Ca₃YTi₄O₁₂ (Pm, #6) by r2SCAN+U => G 96.6 GPa, modulus of elasticity in tension 247 GPa, Poisson coefficient 0.28, ρ_calc 4.38 g cm⁻³, K 188 GPa, universal anisotropy index A^U 0.06
Cu12Sb3AsS16 (Amm2) by r2SCAN => first-neighbor distance r(As–S) 2.28 angstrom, first-neighbor distance r(Cu–S) 2.28 angstrom, first-neighbor distance r(Sb–S) 2.42 angstrom
C₁₅H₁₃FN₂O (C2, #5) by r2SCAN+rVV10 => C 2p electron count per atom (filled states) 2.7, mean energy of the filled carbon 2p states measured from the valence band edge -4.41 eV, H 1s electron count per atom (filled states) 0.7, mean energy of the filled hydrogen 1s states measured from the valence band edge -5.50 eV, O 2p electron count per atom (filled states) 4.7, mean energy of the filled oxygen 2p states measured from the valence band edge -2.65 eV
Ac₃AsS₅Cl₂ (Cc, #9) by r2SCAN+rVV10 => first-neighbor distance r(As–S) 2.27 angstrom, first-neighbor distance r(Ac–S) 2.90 angstrom, first-neighbor distance r(Ac–Cl) 3.02 angstrom
AgZn₂F₅ (Cmcm, #63) by r2SCAN => volume 12.9 A^3/atom
ZrTiRh₂Sb₂ (Pm, #6) by r2SCAN shifted to the HSE06 gap => long-wavelength index of refraction 3.91, high-frequency dielectric constant ε∞ 15.3, n(589 nm) 5.09, Δn(λ → ∞) 0.008, 589 nm birefringence 0.071, absorption threshold for vertical transitions at α = 1 μm⁻¹ 2.05 eV
PbNiF₆ (R3̄, #148) by r2SCAN+U => G 26.5 GPa, modulus of elasticity in tension 62.1 GPa, Poisson coefficient 0.17, ρ_calc 5.87 g cm⁻³, K 28.1 GPa, universal anisotropy index A^U 3.1
Fr3MoF8 (I-42m) by r2SCAN+U => E_hull 0.0 meV per atom, ρ_calc 6.28 g cm⁻³, energy of formation including the spin-orbit interaction -2.883 eV per atom